Simulation summary

formula & space group & case & method & result & expt. \\
\hline
MnFeCo3Ni3 & P-4m2, no. 115 & - & WC & magnetic moment 1.35 μB/atom & - \\
tetragonal Ru2Ge3 & - & -0.75% biaxial strain in the (001) plane & HSE06@PBE & calculated minimum vertical band gap 0.886 eV & unstrained Ru2Ge3 (tetragonal high-temperature phase, P-4c2): band gap 0.34 eV (high-temperature phase, gap derived from resistivity, resistivity vs temperature) \\
YAlO3 & Cc, no. 9 & - & PBE & formation energy from the elements -3.19 eV per atom & YAlO3 (perovskite, Pnma): formation enthalpy -1813.4 kJ/mol (298 K) \\
Bi2Sb2SeTe5 & R3m, no. 160 & -2.25% biaxial strain in the (0001) plane & PBE+D3(BJ) & strain energy 7.384 meV per atom; mean in-plane normal stress in the tension-positive convention -1.698 GPa & - \\